Calculated properties

* iron cobalt boride FeCoB2 (P2_1/m): DFT-PBE density of states within about 0.2 eV of the Fermi level 0.647 states/eV per atom, spin polarisation near the Fermi level -67.67 %, largest spin moment on one atom 1.045 μB